{"formula": "bare Mo(110) surface", "case": "band of the antisymmetric W-Cl stretch of Cl bonded to Mo and W (one mode per cell) at the reacting site before the step WCl4* → WCl3* + Cl* (earlier: WCl5 dissociates at its bond to Cl), simulation cell of 1.1 nm²", "xc": "rev-vdW-DF2", "remark": "not checked against measurements", "IR band intensity per simulation cell (electric field along the surface normal) [km/mol]": 0.0}